According to r2SCAN+rVV10, a (101) slab of sodium magnesium bromide Na₂MgBr₄ in Pbam, #55 has a γ_surf of 0.31 J/m^2.
At the r2SCAN+U level, the neutral point defect V_Cr in Cr1 Cu1 O6 Te1 in P4₂nm, #102 shows a ΔM_tot per vacancy of -6 μ_B.
At the r²SCAN level, the copper mercury aluminum sulfide CuHg₂AlS₄ in I4̄2m, #121 shows an E_ST (hole) of 0.03 eV and a depth of the in-gap state of the self-trapped hole of 0.21 eV.
According to HSE, the potassium bismuth oxide K₄Bi₂O₅ in P1̄, #2 has a calculated E_gap of 3.69 eV.
According to r²SCAN, Ti2PtN in Cmcm has a resistivity–MFP product of 14.9 10⁻¹⁶ Ω m², a minimum ρλ over the transport axes of 12.0 10⁻¹⁶ Ω m², a (ρλ)_max (worst axis) of 27.7 10⁻¹⁶ Ω m² and a degree of current spin polarization (negative when minority-spin dominated) of 0.00 %.
At the HSE06, as a correction to r2SCAN+rVV10 level, a (110) slab of gamma-copper(I) bromide in F4̄3m, #216 shows an IP_HSE06 of 6.21 eV and a HSE06 electron affinity of 3.99 eV.
According to r2SCAN+rVV10, 6H-BaTcO₃ in P6₃/mmc, #194 has a modulus of rigidity of 78 GPa and a Young modulus of 199 GPa.
According to r2SCANh, Zr7GeO8Se8 in R3 has a net magnetization of 0.00 μB/atom.
According to r2SCAN+rVV10, a (001) slab of cesium lithium zinc telluride CsLiZnTe₂ in I4̄m2, #119 (remark: may be polar) has a γ_surf of 0.83 J/m^2.
At the r2SCAN+rVV10 level, In36 Se18 Tc1 Te17 in P3m1, #156 shows an E_f of -0.47 eV per atom.
According to r²SCAN, the tantalum gallium silicide Ta₃GaSi in Pmc2₁, #26 (remark: 49% if the elements aren't told apart) has a Wulff area ratio A_{hkl}/A_total for the dominant form of 27.3 %.
At the r²SCAN level, the indium gallium nitride InGa₂N₃ in P6₃mc, #186 (non-spin-polarized) shows an average volume per atom of 12.7 Å³ per atom.